DFT results

Crystal  Space group  Case  Functional  Remark  Result
amorphous GeS2  -  reaction S-S + HCl → S-Cl + H-S of one molecule with one S-S bond, at one 2.06 Å bond picked for a low transition state, with the attacked S bonded to 1 S and 1 Ge, and the leaving S to 2 S at an angle of 107° to the bond  rev-vdW-DF2 on r²SCAN+rVV10 geometries  barely checked against measurements; a learned potential made the glass; probably about 0.2 eV too low, to judge by coupled cluster on molecules; the highest of 3 saddles; a higher saddle may lie on the way  energy of the transition state with respect to the separated reactants (free molecule and glass) 0.93 eV; E_a (from the molecule's lowest state next to the bond) 1.05 eV
Ru_Co at the Σ3 (112)[1-10] STGB in fluorite-structured CoSi2  -  Co substitutional site, 3.2 Å off the boundary plane, 1 solute/1.04 nm²  DFT (r2SCAN)  not checked against measurements  E_seg relative to a substitutional site in bulk CoSi2 (negative if bound) -0.06 eV
single interstitial Ni atom in a-Si2N2O  -  in the 0 charge state, mean over the most stable site of each cell  DFT (r2SCAN)  this method missed its lab check; a learned potential made the glass  distance between Ni and the closest atom 1.92 Å
Al3Li  No. 221  interstitial oxygen atom neighboring a vacancy on the lithium sublattice (O_i–V_Li)  RPBE  not checked against measurements; probably only metastable against splitting into two defects  formation energy relative to the most stable O site in the extreme Al-rich limit, where a native defect has zero formation energy 0.61 eV; formation energy relative to the most stable O site in the extreme Li-rich limit, where a native defect has zero formation energy 0.95 eV; formation energy relative to the most stable O site, at the midpoint of the chemical potential range 0.78 eV
low-cristobalite SiO2(101) surface with 4.9 Cl per 100 Å²  -  etch step (*O)2SiCl2 + Cl2(g) → (*O)SiCl3 + *OCl (Cl2 breaking the Si-O back bond; once the site has reacted with 1 HCl), A_cell = 1.63 nm²  transition-state theory on rev-vdW-DF2//r²SCAN+rVV10  r2SCAN+rVV10 missed its lab check on barriers; a lower path may exist  log10 of the elementary-step rate per free surface site in s⁻¹ from the gas at p = 1 Torr and T = 25 °C -35.0; log10 of the elementary-step rate per free surface site in s⁻¹ from the gas at p = 1 Torr and T = 250 °C -19.2; log10 of the elementary-step rate per free surface site in s⁻¹ from the gas at p = 1 Torr and T = 600 °C -10.6; log₁₀[k(25 °C)/s⁻¹] for reaction from the adsorbed complex -29.3; log₁₀[k(250 °C)/s⁻¹] for reaction from the adsorbed complex -11.9; log₁₀[k(600 °C)/s⁻¹] for reaction from the adsorbed complex -2.6
wurtzite AlN  P63mc  S on N's site next to Si on Al's site, charge +1, spin 1/2, about Cs symmetry, nucleus: Al with 4 N at 1.89 to 1.93 Å, 3.28 Å from the atom with the most spin  DD-PBE0 on HSE06 geometries  the sign means little, as η is near 1  ²⁷Al nuclear quadrupole coupling constant (NQCC) -1.92 MHz
single F adatom on the Os(0001) surface  -  -  RPBE  not checked against measurements  adatom adsorption energy, E_ads = E(slab+atom) − E(slab) − E(atom) -3.680 eV
reaction Al(C2H5)2(acac)* → Al(C2H5)(acac)* + C2H5* on Al/Ru-terminated RuAl(110)  -  acac: acetylacetonate  harmonic transition-state theory on RPBE//rev-vdW-DF2  the reactant is unbound in this method, so this means little  log10 of the forward rate constant in s⁻¹ at 200 °C 12.0; log10 of the forward rate constant in s⁻¹ at 300 °C 12.1; log10 of the forward rate constant in s⁻¹ at 400 °C 12.2
rutile germanium(IV) oxide  -  gallium atom occupying a germanium lattice site neighboring a gallium atom occupying a germanium lattice site (GaGe–GaGe), charge 0, spin 1, about Cs symmetry, nucleus: Ge with 6 O at 1.82 to 1.93 Å, 1.93 Å from the atom with the most spin  r²SCAN on HSE06 geometries  the isotropic part lacks core polarization  ⁷³Ge Fermi contact hyperfine interaction 5.02 MHz; b(⁷³Ge) (hyperfine tensor with A∥ = a + 2b) 0.15 MHz
amorphous HfO2 with 6.7 OH per nm², then modified (OH replaced by F: 6.7 per nm²)  -  recoil ejection of HfF from the surface, kick along the outward normal to the group HfF as a whole with ligands that it shared with its neighbours, which has 4 Hf-O, 2 Hf-F and 1 F-Hf bonds to the surface and whose Hf lies 3.49 Å below the highest atom, 1.19 nm² cell at 0 K, one trajectory after a recoil of 25.7 eV, the departing fragment being the kicked atoms with any ligands that hung on them, less any that have broken away  r²SCAN molecular dynamics  a learned potential made the glass  kinetic energy associated with the fragment's normal velocity at 237.01 fs 3.17 eV; kinetic energy associated with the fragment's normal velocity at 269.33 fs 2.16 eV; kinetic energy associated with the fragment's normal velocity at 302.95 fs 1.84 eV
gaseous Ni(Me-amd)2  -  name: bis(N,N'-dimethylacetamidinato)nickel  r²SCAN-D4//ωB97X-D3(BJ)  not checked against measurements  vertical ionization energy 6.03 eV; adiabatic IP 5.79 eV; adiabatic electron affinity E_ea 0.09 eV; vertical detachment energy (VDE) of the anion 0.82 eV
corundum (aluminum(III) oxide)  -  germanium atom occupying an aluminum lattice site neighboring a silicon atom occupying an aluminum lattice site (GeAl–SiAl), charge +1, spin 1/2, about C1 symmetry, nucleus: O with 3 Al at 1.85 to 1.97 Å and 1 Ge at 1.94 Å, 1.94 Å from the atom with the most spin  DD-PBE0 on HSE06 geometries  this charge is never the stable one  ¹⁷O isotropic hyperfine coupling constant -138 MHz; ¹⁷O anisotropic HFCC A_aniso (A∥ = A_iso + 2A_aniso) -20.0 MHz; net unpaired spin inside the atomic Voronoi polyhedron 0.118 electrons
cadmium(II) telluride  -  fluorine atom occupying a tellurium lattice site (FTe), ground-state structure at each charge state q  DFT (r2SCAN)  not checked against measurements  ε(+/−) − E_v 1.07 eV; d(E_T − E_V)/dp, +1/-1 level -133 meV/GPa; pressure dependence of the (+1/-1) level depth below E_C, d(E_C − E_T)/dP 213 meV/GPa
amorphous mixed oxide of indium, gallium and zinc in the atomic proportions 3:1:1  -  In atom (with a share of the trapped electrons; neighbours O at 2.09, 2.14 and 2.15 Å; nearest metal In at 2.89 Å; 2.1 Å from the defect) at an O vacancy holding one H (charge -1; as H on metal; the missing O was bonded to 4 In; nearest metals In at 2.1 Å, In at 2.1 Å, In at 2.5 Å, In at 2.6 Å and In at 2.8 Å)  HSE06 ΔSCF on r²SCAN geometries  not checked against measurements; a learned potential made the glass; it may ionize in a larger cell; metals trap two of the electrons, and in HSE06 such forms are almost never as stable as charge +1; without the cell's charged background, about 0.2 eV higher per unit of positive charge  In 3d binding energy relative to the average for indium in the defect-free film -0.92 eV
the reaction CHCHCHCHCCH2C* → CHCCHCHCCH2C* + H* on Ir(100)  -  -  harmonic transition-state theory on optB88-vdW//rev-vdW-DF2  the same calculation in rev-vdW-DF2 missed its lab check on barriers  log10 of the forward rate constant in s⁻¹ at 200 °C 11.7; log10 of the forward rate constant in s⁻¹ at 300 °C 11.9; log10 of the forward rate constant in s⁻¹ at 400 °C 12.1; log10 of the backward rate constant in site⁻¹ s⁻¹ at 300 °C and unit coverages 5.6
Ni(CH3CH(CH2)CH3)Cl adsorbed on Al-terminated Ni2Al3(10-11)  -  -  rev-vdW-DF2  -  shortest Ni-Al distance (adsorbate Ni, surface Al) 2.32 Å; shortest C-Al distance (adsorbate C, surface Al) 2.09 Å; shortest Cl-Al distance (adsorbate Cl, surface Al) 2.33 Å; nickel–carbon bond length in the adsorbate 2.29 Å; max. C-C bond length (adsorbate) 1.54 Å; nickel–chlorine bond length in the adsorbate 2.35 Å
HfZrO4  Pc  S on O's site, polar orthorhombic phase, Hf and Zr in alternate (001) planes, charge -1, at a 3-fold site of O, C1 symmetry  DFT (r2SCAN)  -  average S–Zr bond length over 2 bonds to the defect S 2.388 Å; net spin magnetic moment 1 Bohr magnetons
first intermediate in the aqueous oxidation of the Si-Si bond of Si(SiH3)F2-SiH3 (a cluster model of silicon) by HO2⁻  -  no further explicit waters, etchant at 1 mol/L, multistep oxidation; at this point: adduct  ωB97M-V/SMD//B3LYP-D4  -  WBI of the Si–Si bond to the leaving group 0.93; net atomic charge of the silicon centre from intrinsic atomic orbitals 1.16 e; IAO partial charge of the leaving silicon atom 0.34 e; Wiberg bond index of the newly formed Si–O bond 0.29
single H atom on a pristine freestanding 1H-MoS2 monolayer  -  -  RPBE-D3(0) on r²SCAN+rVV10 geometries  r2SCAN+rVV10 missed the one such barrier measured; the atom probably desorbs more easily than it passes; partly strain, at r2SCAN+rVV10's lattice constant  barrier to cross the sheet from the site where it first adsorbs 0.93 eV
hexagonal lanthanum sesquioxide  No. 164  zirconium atom occupying a lanthanum lattice site neighboring an interstitial hydrogen atom (Zr_La–H_i), charge +2, C1 symmetry, local vibrational mode: the 3rd highest of 3 found about its light atoms, a bend or wag of H across its bond to O  HSE06 at r²SCAN's lattice  the structure may be metastable in r2SCAN; further local modes may be missing  harmonic wavenumber 960 cm-1
SiO2 layer on the (111) surface of silicon  -  O atom (bonded to 2 Si at 1.62 to 1.67 Å with an angle of 137°; 3.2 Å from the defect's centre; 0.8 Å into the amorphous SiO2 from the interface) at interstitial H (charge -1; 2.4 Å into the amorphous SiO2 from the interface) in a stack  HSE06 ΔSCF  atoms' shifts narrowly missed their lab check; one small model of the interface; a bond of the stack has broken  O 1s core-electron binding energy shift (ΔCEBE), zeroed at the interior average of the amorphous SiO2 film without the defect -1.47 eV
bare (100) surface of MgO  -  ordered monolayer of the carboxylic acid C9H18O2 (R-COOH → RCOO* + H*, R = octyl, H* on a surface anion), 3.79 molecules per square nanometre, with 1 in the computational cell  rev-vdW-DF2  this kind of calculation missed its lab check; such tilts were far too large  chain tilt angle from the surface normal 49 °
reaction HfCpCl3(g) + 3 SiH2Cl2(g) → HfSi(s) + CpH(g) + 2 SiHCl3(g) + 3 HCl(g)  -  -  optB88-vdW//rev-vdW-DF2  this method missed its lab check, putting depositions too far uphill  ZPE-uncorrected reaction energy (electronic energies only) 4.10 eV; free energy of reaction, ΔG_r, at 200 °C and a partial pressure of 1 bar for each gas 3.00 eV; free energy of reaction, ΔG_r, at 300 °C and a partial pressure of 1 bar for each gas 2.78 eV; free energy of reaction, ΔG_r, at 400 °C and a partial pressure of 1 bar for each gas 2.56 eV
amorphous La2Si2O7  -  one He atom, at one cell's lowest site, centred 2.62 Å from the nearest atom of the undisturbed glass, closest contact He to O 2.63 Å  r²SCAN on r²SCAN+rVV10 geometries  not checked against measurements; a learned potential made the glass  solution energy (relative to the free gas, negative if bound) 0.08 eV